Computed values

Calculations on a (111)-oriented CaTiO3/CaZrO3 perovskite superlattice (period of 3 + 1 cation planes, relaxed to zero stress) with DFT (LDA) (remark: not checked against measurements) yield an E − 0.75 E(perovskite CaTiO3) − 0.25 E(perovskite CaZrO3) of 54.0 meV per formula unit.